Relaxed structures from a DFT study of N at the coincidence interface of Mo(001) with TiN(001)

They can include metastable forms and reference structures, such as a clean host or a free molecule. Learned potentials proposed many of the starting structures, and made any amorphous part.

A periodic cell (Mo73N37Ti36), relaxed in r2SCAN with the first 26 atoms held:
146
Lattice="6.3013 6.3013 0 -6.3013 6.3013 0 -0.3913 -0.3913 23.6406" pbc="T T T"
Ti 0.128 2.231 19.224
N -2.032 6.373 19.151
Ti 2.118 4.221 19.257
N -4.114 4.291 19.339
Ti 0.077 6.375 19.267
Ti -2.03 8.482 19.267
Ti 2.101 8.51 19.252
Ti 0.106 10.506 19.252
Ti -2.035 4.213 19.351
N 0.045 4.298 19.352
N 4.235 4.281 19.358
N 2.178 6.338 19.358
Ti -4.191 6.37 19.351
Ti 4.269 6.372 19.354
N 0.043 8.448 19.354
N -4.107 8.45 19.352
N 0.029 0.049 19.465
N -2.054 2.132 19.465
Mo -3.588 4.816 21.495
Mo -0.289 4.812 21.5
Mo 2.977 5.08 21.509
Mo -3.592 8.115 21.5
Mo -0.277 8.128 21.508
Mo -0.518 1.585 21.584
Mo 3.044 7.966 21.555
Mo -0.438 11.449 21.555
Mo 0.101 2.205 0.999
Mo 3.227 5.329 0.992
Mo -3.052 5.352 0.978
Mo 0.089 5.355 0.976
Mo -3.048 8.492 0.978
Mo 0.082 8.486 0.978
Mo 3.225 8.502 0.998
Mo 0.1 11.629 0.998
Mo 1.68 3.781 2.533
Mo -1.468 6.936 2.506
Mo 1.674 6.929 2.543
Mo -1.474 10.076 2.544
Mo 1.68 10.083 2.525
Mo -1.469 3.792 2.552
Mo -4.611 6.933 2.551
Mo 4.83 6.931 2.579
Mo 0.125 2.227 4.142
Mo -3.024 5.378 4.124
Mo 0.124 5.378 4.14
Mo -3.024 8.526 4.141
Mo 0.12 8.522 4.136
Mo 3.272 8.517 4.136
Mo 0.116 11.674 4.136
Mo 3.266 5.367 4.154
Mo -1.431 3.814 5.716
Mo 1.719 3.819 5.695
Mo -4.589 6.97 5.716
Mo -1.433 6.968 5.681
Mo 1.72 6.956 5.732
Mo 4.852 6.952 5.695
Mo -1.445 10.122 5.733
Mo 1.713 10.114 5.651
Mo 0.148 2.248 7.272
Mo -2.977 5.425 7.26
Mo 0.135 5.417 7.314
Mo 3.303 5.401 7.348
Mo -2.985 8.535 7.312
Mo 0.149 8.551 7.272
Mo 3.31 8.552 7.266
Mo 0.152 11.71 7.268
Mo 1.782 10.183 8.646
Mo 1.6 3.698 8.754
Mo -1.384 7.017 8.823
Mo 4.979 7.075 8.752
Mo -1.409 3.864 8.927
Mo -4.535 6.99 8.928
Mo 1.789 6.924 8.985
Mo -1.477 10.188 8.985
Mo 0.34 8.731 10.215
Mo -2.982 5.418 10.361
Mo 3.222 8.642 10.382
Mo 0.239 11.613 10.391
Mo 0.16 2.252 10.566
Mo 0.004 5.788 10.639
Mo -2.623 8.406 10.636
N 1.859 10.253 10.778
Mo 2.272 4.377 11.025
Mo 4.127 6.231 11.004
Ti -4.198 4.206 12.837
N 0 6.296 12.83
N -2.109 8.406 12.827
N 0.03 2.134 12.863
Ti -2.098 6.309 12.902
Ti -0.026 8.38 12.884
N 2.134 8.431 12.948
N 0.025 10.543 12.941
Ti -2.047 2.171 12.97
N -2.083 4.211 12.992
Ti -0.022 4.201 12.975
N 2.124 4.228 13.02
N -4.193 6.323 12.994
N 4.242 6.346 13.011
Ti -6.233 6.361 12.969
Ti 2.085 6.434 12.956
Ti -4.203 8.384 12.974
Ti -1.973 10.49 12.957
Ti 2.138 4.242 15.032
N -2.07 6.336 15.014
Ti 0.033 6.335 15.023
Ti 4.231 6.335 15.036
Ti -2.069 8.44 15.022
N 0.03 8.436 15.026
N 0.036 0.036 15.08
N -2.068 2.139 15.079
Ti 0.038 2.144 15.093
N -4.17 4.236 15.053
Ti -2.094 4.249 15.06
N 0.028 4.243 15.054
Ti -4.156 6.312 15.06
N 2.132 6.348 15.052
N -4.163 8.434 15.054
Ti 2.127 8.458 15.074
N -2.058 10.538 15.052
Ti 0.053 10.533 15.073
Ti 0.026 0.052 17.242
Ti -2.053 2.13 17.244
N 0.047 2.151 17.18
N -2.054 4.238 17.216
Ti -4.135 4.271 17.207
Ti 0.027 4.27 17.182
N 2.147 4.251 17.177
Ti 4.246 4.282 17.209
Ti -2.063 6.343 17.192
Ti 2.178 6.349 17.209
N -4.167 6.351 17.216
N 0.053 6.352 17.17
N 4.253 6.357 17.218
Ti -4.136 8.432 17.181
Ti 0.034 8.438 17.169
N -2.053 8.459 17.17
N 2.147 8.451 17.188
N 0.045 10.552 17.187
Mo -1.896 6.509 22.945
Mo -1.891 3.382 23.036
Mo 1.262 3.365 22.997
Mo -5.024 6.514 23.035
Mo 1.24 6.515 23
Mo -1.889 9.645 23
Mo 1.25 9.652 22.998
Mo 4.399 6.502 23.179

A periodic cell (Mo74N36Ti36), relaxed in r2SCAN with the first 26 atoms held:
146
Lattice="6.3013 6.3013 0 -6.3013 6.3013 0 -0.3913 -0.3913 23.6406" pbc="T T T"
Ti 0.128 2.231 19.224
N -2.032 6.373 19.151
Ti 2.118 4.221 19.257
N -4.114 4.291 19.339
Ti 0.077 6.375 19.267
Ti -2.03 8.482 19.267
Ti 2.101 8.51 19.252
Ti 0.106 10.506 19.252
Ti -2.035 4.213 19.351
N 0.045 4.298 19.352
N 4.235 4.281 19.358
N 2.178 6.338 19.358
Ti -4.191 6.37 19.351
Ti 4.269 6.372 19.354
N 0.043 8.448 19.354
N -4.107 8.45 19.352
N 0.029 0.049 19.465
N -2.054 2.132 19.465
Mo -3.588 4.816 21.495
Mo -0.289 4.812 21.5
Mo 2.977 5.08 21.509
Mo -3.592 8.115 21.5
Mo -0.277 8.128 21.508
Mo -0.518 1.585 21.584
Mo 3.044 7.966 21.555
Mo -0.438 11.449 21.555
Mo 0.068 2.171 0.99
Mo -3.087 5.318 0.977
Mo 0.055 5.321 0.971
Mo 3.194 5.297 0.979
Mo -3.081 8.459 0.974
Mo 0.049 8.453 0.973
Mo 3.191 8.469 0.995
Mo 0.065 11.596 0.994
Mo -1.52 3.744 2.526
Mo 1.634 3.737 2.518
Mo -4.662 6.884 2.525
Mo -1.518 6.886 2.509
Mo 1.625 6.884 2.526
Mo -1.52 10.029 2.526
Mo 1.631 10.035 2.535
Mo 4.781 6.884 2.573
Mo 0.058 2.162 4.116
Mo -3.094 5.311 4.132
Mo 0.056 5.32 4.127
Mo 3.206 5.309 4.133
Mo -3.086 8.461 4.128
Mo 0.056 8.461 4.137
Mo 3.199 8.462 4.136
Mo 0.057 11.603 4.136
Mo -1.526 3.744 5.668
Mo 1.641 3.745 5.666
Mo -4.663 6.877 5.667
Mo -1.522 6.884 5.694
Mo 1.636 6.883 5.696
Mo 4.771 6.875 5.684
Mo -1.521 10.041 5.697
Mo 1.633 10.038 5.699
Mo 0.058 2.161 7.185
Mo -3.092 5.312 7.287
Mo 0.058 5.35 7.284
Mo 3.208 5.308 7.283
Mo -3.056 8.462 7.283
Mo 0.055 8.46 7.255
Mo 3.171 8.461 7.283
Mo 0.058 11.576 7.284
Mo -1.393 3.614 8.736
Mo 1.511 3.614 8.737
Mo -4.79 7.01 8.735
Mo 4.906 7.01 8.741
Mo -1.608 6.797 8.875
Mo 1.725 6.792 8.87
Mo -1.611 10.129 8.873
Mo 1.729 10.131 8.869
Mo 0.064 8.467 9.988
Mo 0.056 2.156 10.547
Mo 0.062 5.685 10.633
Mo -2.731 8.465 10.625
Mo 2.843 8.46 10.626
Mo 0.058 11.248 10.625
Mo -2.173 4.388 10.995
Mo 2.287 4.394 10.998
Mo -4.016 6.229 10.996
Mo 4.13 6.232 11.003
Ti 0.06 8.463 12.549
N 0.059 6.351 12.825
N -2.054 8.462 12.821
N 2.171 8.46 12.838
N 0.056 10.574 12.839
N 0.055 2.157 12.891
Ti 0.057 0.115 12.979
Ti -1.988 2.16 12.981
Ti 2.101 2.163 12.983
Ti -4.203 4.201 13.005
Ti 0.06 4.203 12.983
N -2.045 4.264 13.018
N 2.161 4.264 13.027
N -4.141 6.36 13.018
Ti -1.983 6.421 12.993
Ti 2.102 6.421 13.007
N 4.257 6.36 13.031
Ti -1.983 10.506 13.004
Ti -2.039 4.255 15.046
Ti -4.149 6.363 15.046
N -2.045 6.36 15.039
Ti 0.061 6.389 15.044
Ti -2.014 8.465 15.044
N 0.06 8.464 15.031
N -2.054 2.16 15.089
Ti 0.058 2.162 15.122
N -4.14 4.264 15.068
N 0.057 4.274 15.076
Ti 2.154 4.256 15.065
N 4.259 4.265 15.069
N -6.243 6.351 15.089
N 2.162 6.362 15.069
Ti 4.265 6.366 15.066
N -4.13 8.46 15.076
Ti 2.131 8.464 15.07
Ti 0.059 10.536 15.07
Ti 0.041 0.057 17.245
Ti -2.047 2.144 17.245
N 0.056 2.16 17.191
N -2.044 4.25 17.207
Ti -4.126 4.279 17.178
Ti 0.038 4.283 17.196
N 2.159 4.262 17.185
Ti 4.26 4.287 17.197
N -4.155 6.361 17.207
Ti -2.049 6.356 17.184
N 0.065 6.365 17.18
Ti 2.183 6.364 17.196
N 4.262 6.366 17.226
Ti -4.123 8.443 17.196
N -2.04 8.471 17.18
Ti 0.046 8.45 17.201
N 2.159 8.464 17.183
N 0.059 10.563 17.183
Mo -1.913 6.493 22.946
Mo 1.241 3.345 22.99
Mo -1.909 3.368 23.027
Mo -5.038 6.496 23.026
Mo 1.222 6.498 22.988
Mo -1.907 9.628 22.988
Mo 1.232 9.637 22.999
Mo 4.383 6.487 23.176

A slab (Mo73N37Ti36), relaxed in r2SCAN with the first 26 atoms held:
146
Lattice="6.3013 6.3013 0 -6.3013 6.3013 0 0 0 35.49" pbc="T T F"
Ti 0.128 2.231 12.841
N -2.032 6.373 12.768
Ti 2.118 4.221 12.874
Ti 0.077 6.375 12.884
Ti -2.03 8.482 12.884
Ti 2.101 8.51 12.869
Ti 0.106 10.506 12.869
Ti -2.035 4.213 12.968
N -4.114 4.291 12.956
N 0.045 4.298 12.969
N 4.235 4.281 12.975
N 2.178 6.338 12.975
Ti -4.191 6.37 12.968
Ti 4.269 6.372 12.971
N 0.043 8.448 12.971
N -4.107 8.45 12.969
N 0.029 0.049 13.082
N -2.054 2.132 13.082
Mo -3.588 4.816 15.112
Mo -0.289 4.812 15.117
Mo 2.977 5.08 15.126
Mo -3.592 8.115 15.117
Mo -0.277 8.128 15.126
Mo -0.518 1.585 15.201
Mo 3.044 7.966 15.172
Mo -0.438 11.449 15.172
N 0.052 2.156 6.526
N -2.043 4.259 6.495
N 2.16 4.264 6.509
N -4.146 6.362 6.495
N 0.057 6.361 6.499
N 4.258 6.361 6.512
N -2.044 8.463 6.498
N 2.162 8.458 6.517
N 0.053 10.567 6.517
Ti 0.056 0.059 6.685
Ti -2.044 2.161 6.684
Ti 2.158 2.158 6.675
Ti -4.143 4.262 6.677
Ti 0.055 4.262 6.675
Ti 4.256 4.261 6.679
Ti -2.045 6.361 6.653
Ti 2.158 6.36 6.679
Ti 0.056 8.46 6.673
N -2.044 6.361 8.646
N 0.056 0.06 8.691
N -2.043 2.16 8.691
Ti 0.06 2.164 8.718
N 2.158 2.157 8.674
N -4.142 4.264 8.68
Ti -2.045 4.257 8.668
N 0.053 4.262 8.674
Ti 2.15 4.254 8.69
N 4.259 4.261 8.679
Ti -4.149 6.361 8.668
Ti 0.061 6.362 8.676
N 2.157 6.362 8.679
Ti 4.259 6.363 8.692
Ti -2.043 8.465 8.676
N 0.055 8.46 8.669
Ti 2.152 8.468 8.702
Ti 0.063 10.557 8.701
Ti 0.039 0.058 10.831
Ti -2.046 2.143 10.833
N 0.057 2.162 10.809
N -2.043 4.249 10.832
Ti -4.12 4.285 10.791
Ti 0.038 4.279 10.782
N 2.156 4.259 10.808
Ti 4.254 4.294 10.809
Ti -2.057 6.348 10.798
N -4.156 6.362 10.831
N 0.064 6.363 10.81
Ti 2.19 6.358 10.808
Ti -4.126 8.443 10.782
N -2.042 8.471 10.81
Ti 0.047 8.452 10.77
N 2.158 8.463 10.813
N 0.058 10.563 10.813
N 4.263 6.367 10.853
Mo 1.243 3.346 16.614
Mo -1.914 6.491 16.561
Mo 1.224 6.498 16.614
Mo -1.907 9.628 16.614
Mo 1.233 9.638 16.623
Mo -1.908 3.365 16.655
Mo -5.04 6.497 16.656
Mo 4.383 6.487 16.805
Mo -3.478 4.926 18.233
Mo -0.337 4.929 18.23
Mo 2.802 4.906 18.235
Mo -3.475 8.068 18.23
Mo -0.345 8.06 18.228
Mo 2.797 8.078 18.248
Mo -0.326 11.202 18.248
Mo -0.325 1.778 18.257
Mo 1.24 3.343 19.793
Mo -1.912 3.351 19.81
Mo -5.054 6.492 19.81
Mo -1.91 6.495 19.764
Mo 1.232 6.491 19.795
Mo 4.389 6.492 19.849
Mo -1.914 9.636 19.796
Mo 1.238 9.643 19.798
Mo -0.335 1.768 21.392
Mo -3.483 4.921 21.378
Mo -0.338 4.92 21.384
Mo 2.813 4.916 21.386
Mo -3.484 8.066 21.384
Mo -0.34 8.064 21.376
Mo 2.815 8.067 21.383
Mo -0.338 11.22 21.383
Mo 1.239 3.342 22.95
Mo -1.912 6.492 22.935
Mo 1.239 9.643 22.945
Mo -1.91 3.339 22.976
Mo -5.065 6.494 22.975
Mo 1.241 6.49 22.971
Mo 4.389 6.492 22.964
Mo -1.914 9.644 22.971
Mo -0.346 1.757 24.54
Mo -3.465 4.938 24.515
Mo -0.348 4.93 24.544
Mo 2.823 4.926 24.539
Mo -0.358 8.046 24.514
Mo 2.836 8.045 24.515
Mo -3.474 8.056 24.543
Mo -0.359 11.239 24.515
Mo 1.239 9.642 25.977
Mo 1.239 3.341 26.064
Mo -1.911 6.492 26.149
Mo -1.913 3.343 26.166
Mo -5.061 6.491 26.167
Mo 1.238 6.492 26.166
Mo 4.389 6.492 26.162
Mo -1.91 9.641 26.164
Mo -0.296 1.806 27.608
Mo -3.575 4.83 27.575
Mo -0.324 4.906 27.613
Mo 2.775 4.875 27.607
Mo -3.497 8.079 27.613
Mo -0.25 8.152 27.575
Mo 2.723 8.158 27.568
Mo -0.248 11.126 27.568
N 1.238 9.645 28.112
Mo 1.239 3.339 28.923

A slab (Mo74N37Ti36), relaxed in r2SCAN with the first 26 atoms held:
147
Lattice="6.3013 6.3013 0 -6.3013 6.3013 0 0 0 35.49" pbc="T T F"
Ti 0.128 2.231 12.841
N -2.032 6.373 12.768
Ti 2.118 4.221 12.874
Ti 0.077 6.375 12.884
Ti -2.03 8.482 12.884
Ti 2.101 8.51 12.869
Ti 0.106 10.506 12.869
Ti -2.035 4.213 12.968
N -4.114 4.291 12.956
N 0.045 4.298 12.969
N 4.235 4.281 12.975
N 2.178 6.338 12.975
Ti -4.191 6.37 12.968
Ti 4.269 6.372 12.971
N 0.043 8.448 12.971
N -4.107 8.45 12.969
N 0.029 0.049 13.082
N -2.054 2.132 13.082
Mo -3.588 4.816 15.112
Mo -0.289 4.812 15.117
Mo 2.977 5.08 15.126
Mo -3.592 8.115 15.117
Mo -0.277 8.128 15.126
Mo -0.518 1.585 15.201
Mo 3.044 7.966 15.172
Mo -0.438 11.449 15.172
N 0.052 2.156 6.526
N -2.043 4.259 6.495
N 2.16 4.264 6.509
N -4.146 6.362 6.495
N 0.057 6.362 6.499
N 4.257 6.362 6.512
N -2.044 8.463 6.498
N 2.162 8.458 6.517
N 0.053 10.567 6.517
Ti 0.056 0.06 6.684
Ti -2.045 2.161 6.684
Ti 2.158 2.159 6.675
Ti -4.143 4.263 6.677
Ti 0.055 4.263 6.675
Ti 4.256 4.261 6.678
Ti -2.044 6.361 6.652
Ti 2.158 6.361 6.679
Ti 0.055 8.46 6.673
N -2.045 6.361 8.646
N 0.056 0.061 8.691
N -2.044 2.16 8.691
Ti 0.06 2.164 8.717
N 2.158 2.157 8.674
N -4.142 4.264 8.68
Ti -2.045 4.257 8.668
N 0.053 4.263 8.674
Ti 2.15 4.254 8.69
N 4.258 4.262 8.679
Ti -4.149 6.361 8.668
Ti 0.061 6.362 8.676
N 2.158 6.363 8.679
Ti 4.259 6.363 8.692
Ti -2.043 8.465 8.676
N 0.055 8.46 8.669
Ti 2.151 8.468 8.702
Ti 0.062 10.557 8.701
Ti 0.039 0.058 10.831
Ti -2.046 2.143 10.833
N 0.057 2.162 10.809
N -2.043 4.249 10.832
Ti -4.121 4.285 10.791
Ti 0.038 4.279 10.782
N 2.155 4.259 10.808
Ti 4.254 4.294 10.809
Ti -2.057 6.348 10.798
N -4.156 6.362 10.831
N 0.064 6.363 10.81
Ti 2.19 6.358 10.808
Ti -4.126 8.443 10.781
N -2.042 8.471 10.81
Ti 0.046 8.452 10.769
N 2.158 8.463 10.813
N 0.058 10.563 10.813
N 4.263 6.367 10.853
Mo 1.239 3.347 16.614
Mo -1.916 6.491 16.56
Mo 1.221 6.499 16.612
Mo -1.909 9.629 16.61
Mo 1.229 9.638 16.622
Mo -1.912 3.366 16.653
Mo -5.043 6.498 16.653
Mo 4.38 6.487 16.803
Mo -3.484 4.928 18.235
Mo -0.342 4.932 18.23
Mo 2.796 4.908 18.234
Mo -3.48 8.07 18.232
Mo -0.349 8.063 18.229
Mo 2.791 8.08 18.248
Mo -0.33 1.78 18.259
Mo -0.333 11.205 18.251
Mo 1.232 3.345 19.793
Mo -1.919 3.354 19.803
Mo -5.062 6.494 19.803
Mo -1.919 6.498 19.763
Mo 1.224 6.492 19.794
Mo 4.383 6.495 19.848
Mo -1.921 9.639 19.788
Mo 1.231 9.645 19.796
Mo -0.344 1.772 21.397
Mo -3.492 4.924 21.385
Mo -0.347 4.922 21.383
Mo 2.804 4.919 21.387
Mo -3.494 8.07 21.389
Mo -0.351 8.068 21.376
Mo 2.807 8.07 21.384
Mo -0.347 11.222 21.392
Mo -1.927 6.494 22.937
Mo 1.227 9.643 22.945
Mo -1.92 3.345 22.961
Mo 1.228 3.349 22.953
Mo -5.075 6.5 22.959
Mo 1.23 6.496 22.974
Mo 4.382 6.494 22.964
Mo -1.926 9.649 22.956
Mo -0.366 1.773 24.546
Mo -3.469 4.934 24.529
Mo -0.353 4.937 24.537
Mo 2.803 4.934 24.534
Mo -3.48 8.072 24.548
Mo -0.363 8.058 24.511
Mo 2.814 8.058 24.512
Mo -0.379 11.235 24.53
Mo 1.226 9.647 25.98
Mo -1.931 3.342 26.149
Mo 1.228 3.357 26.075
Mo -5.075 6.485 26.099
Mo -1.918 9.642 26.147
Mo -1.923 6.494 26.153
Mo 1.224 6.503 26.164
Mo 4.373 6.493 26.159
Mo -0.337 4.896 27.611
Mo 2.773 4.879 27.608
Mo -0.299 8.196 27.567
Mo 2.738 8.199 27.563
Mo -0.295 1.772 27.669
Mo -3.628 4.916 27.66
Mo -3.55 8.066 27.67
Mo -0.216 11.214 27.664
N 1.22 9.572 28.107
Mo 1.219 3.381 28.949
Mo -5.076 6.568 29.009

A slab (Mo73N37Ti36), relaxed in r2SCAN with the first 26 atoms held:
146
Lattice="6.3013 6.3013 0 -6.3013 6.3013 0 0 0 35.49" pbc="T T F"
Ti 0.128 2.231 12.841
N -2.032 6.373 12.768
Ti 2.118 4.221 12.874
Ti 0.077 6.375 12.884
Ti -2.03 8.482 12.884
Ti 2.101 8.51 12.869
Ti 0.106 10.506 12.869
Ti -2.035 4.213 12.968
N -4.114 4.291 12.956
N 0.045 4.298 12.969
N 4.235 4.281 12.975
N 2.178 6.338 12.975
Ti -4.191 6.37 12.968
Ti 4.269 6.372 12.971
N 0.043 8.448 12.971
N -4.107 8.45 12.969
N 0.029 0.049 13.082
N -2.054 2.132 13.082
Mo -3.588 4.816 15.112
Mo -0.289 4.812 15.117
Mo 2.977 5.08 15.126
Mo -3.592 8.115 15.117
Mo -0.277 8.128 15.126
Mo -0.518 1.585 15.201
Mo 3.044 7.966 15.172
Mo -0.438 11.449 15.172
N 0.593 2.698 5.392
N -0.017 2.087 6.499
N -2.045 4.251 6.497
N 0.051 6.349 6.502
N -4.154 6.361 6.497
N 4.252 6.356 6.532
N -2.057 8.457 6.501
N 2.142 8.459 6.51
N 0.054 10.547 6.51
Ti 2.154 2.185 6.558
Ti 0.081 4.259 6.558
N 2.224 4.327 6.608
Ti -2.047 6.359 6.643
Ti -2.134 2.145 6.696
Ti -4.142 4.263 6.679
Ti 4.253 4.256 6.699
Ti -6.261 6.271 6.696
Ti 2.154 6.357 6.699
Ti 0.063 8.468 6.673
N -2.046 6.359 8.638
N 0.056 0.06 8.695
N -2.043 2.16 8.694
Ti 0.074 2.179 8.713
Ti 2.139 4.243 8.707
N -4.141 4.265 8.682
Ti -2.034 4.256 8.662
N 0.051 4.263 8.653
N 4.259 4.259 8.69
Ti 0.057 6.349 8.685
Ti -4.15 6.373 8.663
N 2.155 6.363 8.691
Ti 4.263 6.368 8.705
N -4.143 8.457 8.653
Ti -2.057 8.462 8.684
N 0.05 8.456 8.668
Ti 2.152 8.469 8.703
Ti 0.064 10.557 8.702
Ti 0.041 0.061 10.816
Ti -2.043 2.145 10.818
N 0.059 2.163 10.794
N -2.044 4.249 10.83
Ti -4.119 4.286 10.79
Ti 0.033 4.278 10.805
N 2.155 4.259 10.811
Ti 4.256 4.293 10.815
Ti -2.058 6.348 10.792
N -4.156 6.361 10.83
N 0.064 6.358 10.81
Ti 2.189 6.36 10.813
Ti -4.127 8.439 10.804
Ti 0.041 8.447 10.766
N -2.047 8.47 10.81
N 2.156 8.464 10.818
N 0.059 10.561 10.817
N 4.262 6.366 10.857
Mo 1.242 3.344 16.615
Mo -1.915 6.489 16.564
Mo 1.223 6.496 16.614
Mo -1.907 9.627 16.615
Mo 1.232 9.635 16.627
Mo -1.909 3.364 16.654
Mo -5.04 6.495 16.654
Mo 4.382 6.484 16.807
Mo -3.481 4.92 18.233
Mo -0.339 4.926 18.23
Mo 2.801 4.902 18.233
Mo -3.476 8.063 18.229
Mo -0.345 8.057 18.228
Mo 2.794 8.074 18.247
Mo -0.328 11.196 18.248
Mo -0.326 1.775 18.256
Mo -1.914 3.346 19.81
Mo 1.238 3.337 19.794
Mo -5.055 6.487 19.809
Mo -1.912 6.489 19.769
Mo 1.229 6.484 19.795
Mo -1.917 9.63 19.796
Mo 1.236 9.637 19.81
Mo 4.387 6.486 19.855
Mo -0.338 1.76 21.389
Mo -3.489 4.91 21.376
Mo -0.339 4.91 21.379
Mo 2.811 4.908 21.383
Mo -3.488 8.061 21.379
Mo -0.34 8.059 21.375
Mo 2.81 8.062 21.383
Mo -0.338 11.209 21.383
Mo 1.237 3.333 22.939
Mo -1.915 6.483 22.942
Mo -1.917 3.331 22.971
Mo -5.068 6.48 22.97
Mo 1.238 6.487 22.966
Mo 4.386 6.483 22.977
Mo -1.912 9.635 22.967
Mo 1.236 9.634 22.982
Mo -0.35 1.745 24.526
Mo -3.501 4.896 24.512
Mo -0.346 4.914 24.524
Mo 2.823 4.918 24.526
Mo -3.483 8.051 24.523
Mo -0.33 8.067 24.517
Mo 2.802 8.066 24.511
Mo -0.331 11.199 24.511
Mo 1.236 3.331 26.061
Mo -1.918 6.478 26.104
Mo 1.236 6.509 26.15
Mo -1.943 3.332 26.154
Mo -5.066 6.455 26.152
Mo 4.386 6.481 26.15
Mo -1.886 9.631 26.152
Mo 1.237 9.634 26.197
Mo -3.374 5.024 27.535
Mo -0.479 7.914 27.543
Mo 2.858 8.006 27.512
Mo -0.385 11.255 27.512
Mo -0.257 1.839 27.592
Mo -0.263 4.842 27.597
Mo 2.73 4.825 27.592
Mo -3.554 8.134 27.597
Mo 1.238 3.333 28.98
